When oxygen in an interstitial position (O(i)) in 3C-silicon carbide (neutral) is calculated with r2SCAN (remark: rough, as an atom is too loosely held to be harmonic), the spring constant for stretching between oxygen and the closest carbon atom is 28.3 eV/Å², the spring constant for stretching between oxygen and the closest silicon atom is 30.6 eV/Å², the O–Si stretching force constant for the 2nd nearest Si atom is -1.0 eV/Å² and the k_stretch(O–C) for the 2nd–3rd closest C atoms to O is 5.2 eV/Å².